First-principles data

r2SCAN predicts that diffusion of the pair of substitutional P and a vacancy on Al sites along the (211) twin boundary in θ-CuAl2 (remark: not checked against measurements; a lower path may exist) has a migration barrier (along [01-1]) of 1.01 eV, a migration barrier (in the plane, perpendicular to [01-1]) of 1.01 eV, a migration barrier in the easiest direction minus the bulk's of 0.10 eV and a migration barrier in the easiest direction minus the bulk's, plus the segregation energy of -0.56 eV.
HSE06 gives Cl$_{\mathrm{i}}$ diffusion in zinc-blende GaP (path: the lowest for long-range travel, charge -1) (remark: not checked against measurements) a migration barrier of 0.67 eV.